Crystal, Symmetry, System, Theory, Remark, Calculated band gap [eV], lab value
YSb3Se6, P21/m, -, HSE06, -, 1.02, -
PbTm2S4, Pnma, -, HSE06, 4f levels left out, 3.08, -
perovskite SrBiO3, -, -, DD-r²SCANH with spin-orbit coupling, -, 1.55, -
Ca4Bi2O9, P-3c1, -, HSE06, -, 3.14, -
HgAu2GeSeS3, Cm, -, HSE06, -, 1.33, -
Sn8IrW7O32, P1, -, HSE06, -, 0.92, -
ZnBe2S3, Fdd2, -, DD-RSH-CAM with spin-orbit coupling, -, 4.68, -
Ga5As3Te3, Pc, -, HSE06, -, 0.48, -
TaAsO4, Pnna, -, DD-r²SCANH with spin-orbit coupling, -, 4.89, -
Zn2SnSiP4, I-4, -, HSE06, -, 1.95, -
Hf4CN4, I4/m, without spin polarization, r2SCAN, -, 0.71, -
Ca2CdSe3, Cc, -, G0W0 with spin-orbit coupling, -, 3.75, -
In3Se2S2, C2/m, -, r²SCAN+rVV10, -, 1.43, -
Tl3AsO4, P63, -, HSE06, -, 3.39, -
Ag12Zn12In11NbSe36, Cm, -, HSE06, -, 0.70, -
BaAu2SnSe4, I222, -, HSE06, -, 1.61, -
AgAs2, P21/c, -, r2SCAN, -, 0.55, -
Cu2HgIn2S5, Cm, -, HSE06, -, 0.78, -
Ag2CdSnSe3S, Cm, -, HSE06, -, 0.82, -
Ni16Ti7SbO32, P-43m, -, HSE06, -, 1.35, -
SrAl4O7, C2/c, -, HSE06, -, 5.54, "SrAl4O7 (C2/c): optical gap = 5.11 eV (powder, doped with 15% Dy3+, combustion synthesis, UV absorption)"
Ba8SrAu4ZrO16, P1, -, r2SCAN, -, 1.79, -
Ti3InO, Pm-3m, -, r2SCAN, -, 0.00, -
La4H, P-43m, no spin, r2SCAN, -, 0.00, -
Ba4Ge2Te5Se3, P1, -, HSE06, -, 1.46, -
Ag3B5O9, P212121, -, HSE06, -, 3.25, -
GdHfGe, P4/nmm, -, r2SCAN, -, 0.00, -
Ga2SiS, I-42d, -, HSE06, -, 2.10, -
AcAlO3, Pm-3m, -, DD-r²SCANH with spin-orbit coupling, -, 6.53, -
Lu31AlO32(O2)16, Cm, -, HSE06, -, 5.68, -
ZnIn2SnO6, Ibca, -, G0W0 with spin-orbit coupling, -, 2.98, -
K2PtTe2, Immm, -, HSE06, -, 1.52, -